{"formula": "Sr3Si2As4", "sg": "C2/c", "xc": "PBEsol", "formation energy [eV/atom]": -0.83}
{"formula": "AlGaAsSb", "sg": "Pmm2", "xc": "r2SCAN", "volume [Å³/atom]": 25.8}
{"formula": "Tl2LaP2S7", "sg": "C2/m", "case": "neutral missing P atom (next to 4 S), 24-atom cell", "xc": "PBEsol", "remark": "doubtful", "theoretical widest gap near the Fermi level [eV]": 0.402}
{"formula": "MoW2Nb2Ta (100)", "sg": "Cmmm", "case": "9.6 Å film", "xc": "r2SCAN", "mean distance to the nearest neighbour [Å]": 2.660, "distance between the film's outermost nuclei [Å]": 8.052, "shortest distance between two atoms [Å]": 2.563}
{"formula": "PtRhMo2", "sg": "P4/mmm", "case": "neutral Rh on the Mo site, 32-atom cell", "xc": "HSE06", "density of states within about 0.4 eV of the Fermi level [states/eV per atom]": 0.534}
{"formula": "MnGe4Se5", "case": "(100) film, about 9 Å thick", "xc": "PBEsol", "ionization energy [eV]": 4.13}
{"formula": "Ca5Ge3", "sg": "I4/mcm", "case": "neutral He at an interstitial site, 32-atom cell, Ge-rich", "xc": "LDA", "remark": "doubtful: it includes the strain energy of another functional's geometry", "formation energy [eV]": 0.35}
{"formula": "Sn6SiO8", "sg": "I-4m2", "case": "Na substituting for Sn, 1 in 12", "xc": "PBE0", "theoretical gap between filled and empty levels [eV]": 0.000}